DFT results

Calculations on brownmillerite Ca₂MnFeO₅ with r2SCAN+U yield an elastic constant (C44) of 69.8 GPa, an elastic constant (C55) of 61.3 GPa and an elastic constant (C66) of 69.7 GPa.

With r2SCAN+rVV10, we obtain for monoclinic YSc₂In₃Se₆ (space group C2/m) an elastic constant (C44) of 27.5 GPa, an elastic constant (C55) of 27.7 GPa, an elastic constant (C66) of 30.0 GPa, an elastic constant (C15) of -11.0 GPa, an elastic constant (C25) of 11.3 GPa and an elastic constant (C35) of 0.2 GPa.

With r2SCAN+rVV10, we obtain for monoclinic RbYGeS₄ (space group P2₁/m) (remark: elastically unstable) an elastic constant (C44) of 10.6 GPa, an elastic constant (C55) of 12.5 GPa, an elastic constant (C66) of -24.8 GPa, an elastic constant (C15) of -10.1 GPa, an elastic constant (C25) of 0.6 GPa and an elastic constant (C35) of 0.8 GPa.

Calculations on orthorhombic SrAuIn₄ (space group Cmcm) with r2SCAN yield an elastic constant (C11) of 88.2 GPa, an elastic constant (C12) of 29.9 GPa, an elastic constant (C13) of 48.8 GPa, an elastic constant (C22) of 99.5 GPa, an elastic constant (C23) of 25.2 GPa and an elastic constant (C33) of 75.9 GPa.

Calculations on orthorhombic CuCrZrS₄ (space group Imma) with r2SCAN yield an elastic constant (C44) of 47.1 GPa, an elastic constant (C55) of 40.0 GPa and an elastic constant (C66) of 32.4 GPa.

Calculations on V4O3F9 (space group P1) with r2SCAN+U yield an elastic constant (C24) of 16.7 GPa, an elastic constant (C25) of -6.2 GPa, an elastic constant (C26) of 0.5 GPa, an elastic constant (C34) of -2.2 GPa, an elastic constant (C35) of -8.0 GPa and an elastic constant (C36) of 0.4 GPa.

Calculations on rhombohedral LaYSbTe (space group R3m) with r2SCAN+rVV10 yield an elastic constant (C11) of 107 GPa, an elastic constant (C12) of 32.1 GPa, an elastic constant (C13) of 48.5 GPa, an elastic constant (C33) of 88.0 GPa, an elastic constant (C44) of 53.1 GPa and an elastic constant (C14) of 23.0 GPa.

With r2SCAN, we obtain for cubic Pb₂NdAl₃O₈ (space group Pn-3m) an elastic constant (C11) of 150 GPa, an elastic constant (C12) of 85.5 GPa and an elastic constant (C44) of 66.1 GPa.